{"formula": "Bi4 Se5 Te1", "sg": "P-3m1", "xc": "HSE06 with spin-orbit coupling", "HSE06 direct–fundamental gap difference including SOC [eV]": 0.00, "E_g(HSE06) − E_g(HSE06+SOC) [eV]": 0.66}